DFT results

With r2SCAN+rVV10 and r2SCAN, we obtain for BaSeS (Cmcm) a Fröhlich polaron constant α of conduction electrons of 1.98, a polaron binding energy E_pol (electron) of 45 meV, an electron polaron effective mass of 0.85 m_e, an αh of 2.33, a h⁺ polaron binding energy of 53 meV and a hole polaron effective mass of 1.1 m_e. Calculations on TlClO₃ (R3m) with DFT-r2SCAN yield a Fröhlich polaron constant α of conduction electrons of 5.67, an αh of 12.9 and a mean longitudinal optical phonon energy of 22 meV.